SiCl4 adsorbed on the clean m-ZrO2(001) surface, coverage 0.93 per nm², intact; r2SCAN+rVV10 (remark: the surface is metastable, as it has a lower form; at best metastable, as a reacted form is lower in r2SCAN+rVV10); shortest bond from adsorbate Cl to surface Zr: 2.56 Å; shortest bond from adsorbate Si to surface O: 1.68 Å; largest change in Si-Cl bond length on adsorption: 0.294 Å